First-principles data

| formula | space group | case | method | remark | result |
|---|---|---|---|---|---|
| TiAl3 | I4/mmm, no. 139 | free-standing [001] NW (diameter 0.61 nm), D022 structure, 16 atoms per repeat, as Al12Ti4 | DFT (r2SCAN) | not checked against measurements; partly reconstructed from the ideal cut; magnetic here, unlike the bulk, perhaps spuriously | per-atom excess energy E_exc vs. bulk (0 K) 1.217 eV/atom; effective surface energy γ_eff at 0 K (excess energy per nominal area) 1.90 J/m² |
| reduced-density amorphous InGaZnO4 (ρ = 5.53 g cm⁻³) | - | O atom (bonded to 2 Ga and 1 Zn; 3.43 Å from the defect) at an O vacancy holding one H (charge +1; as H on metal; the missing O was bonded to 2 In and 1 Ga; nearest metals In at 2.0 Å, In at 2.2 Å, Ga at 2.9 Å, Ga at 3.1 Å and Zn at 3.2 Å) | DFT (r2SCAN) | such values missed their lab check; a learned potential made the glass | ¹⁷O NMR quadrupolar coupling parameter C_Q -5.10 MHz; quadrupolar asymmetry parameter ηQ 0.73 |